## Mg₂ZnAs₂P₄ (P-42m)
PBEsol results
remark: doubtful: it includes the strain energy of another functional's geometry
mixing energy relative to Mg₃As₂P₄ and Zn₃As₂P₄ in the P-43m structure: 0.917 meV atom⁻¹